Calculated properties

Q: What does DFT-HSE06 give for Si at the Al position (Si_Al) (site 1 of 3) in Mg5Al9 [R-3m, no. 166] (substitution level 1/36)?
A: The substitution energy is 0.38 eV.

Q: What does DFT-r2SCAN give for Pb at the Sb position (Pb_Sb) in A15 V3Sb [Pm-3n, no. 223] (substitution level 1/8)?
A: The substitution energy is 1.73 eV.

Q: What does optB88-vdW give for Ta at the Zr position (Ta_Zr) (8-fold site) in Mn5Si3-type Zr5Si3 (substitution level 1/20) (remark: doubtful: it includes the strain energy of another functional's geometry)?
A: The substitution energy is 0.39 eV.

Q: What does DFT-r2SCAN give for Ba at the K position (Ba_K) in KBrF4 [I4/mcm, no. 140] (substitution level 1/4)?
A: The substitution energy is -2.75 eV.

Task: estimate the MACE-MPA-0 (machine-learned potential) result for Au substituting for Mo in TaMoN [P4/nmm] (1 in 8).
Answer: substitution energy 1.67 eV

Q: What does HSE06+D3(BJ) give for Sb substituting for Te (site 3 of 8) in HfZr2PtTe8 [P3m1] (1 in 32)?
A: The substitution energy is 1.44 eV.

Q: What does DFT-PBEsol give for Sr at the Rb position (Sr_Rb) in RbNa2Au3Bi2 [R-3m, no. 166] (substitution level 1/4)?
A: The substitution energy is -0.69 eV.

Q: What does r²SCAN+rVV10 give for Pb at the In position (Pb_In) (site 2 of 3) in BiIn3Se6 [P21/m, no. 11] (substitution level 1/12) (remark: doubtful: it includes the strain energy of another functional's geometry)?
A: The substitution energy is 1.03 eV.

Task: estimate the DFT (LDA) result for Cu at the Rh position (Cu_Rh) in MgScRhZn [F-43m, no. 216] (substitution level 1/8) (remark: doubtful: it includes the strain energy of another functional's geometry).
Answer: substitution energy 0.97 eV

Task: estimate the DFT-PBEsol result for Ba at the K position (Ba_K) in K2SrCd2O4 [C2/m, no. 12] (substitution level 1/6).
Answer: substitution energy -1.76 eV

Task: estimate the DFT-HSE06 result for N at the C position (N_C) in Mo4InGeC2 [P-6m2, no. 187] (substitution level 1/8).
Answer: substitution energy 0.31 eV

Q: What does DFT-HSE06 give for Fe at the Pd position (Fe_Pd) in Pd3In [Pm-3m, no. 221] (substitution level 1/24)?
A: The substitution energy is -0.42 eV.